DFT results

Crystal	Space group	Functional	Atomic volume [Å3/atom]
Tl2Ag2HfSe4	P42/nnm	r2SCAN+rVV10	27.8
BiMnNiPb	P3m1, #156	r2SCAN+rVV10	20.9
KNb2Se4	Pmm2, #25	r2SCAN+rVV10	25.3
C2Na2Pd	P-3m1, #164	r2SCAN+rVV10	17.6
tetragonal Heusler CoRh2Sb	-	PBE	14.8
CsKO2	P-62m	r2SCAN	21.4
ScSiTc	Pnma, #62	r2SCAN	16.0
AuCl	I41/amd	rev-vdW-DF2	25.1
tantalum monosulfide	R-3m, #166	PBE	21.4
platinum dioxide	I41/amd, #141	HSE06+D3	11.9
NaNiAsO4	R-3	r2SCAN	13.3
TlCr2RuO8	C2/m	r2SCAN	15.4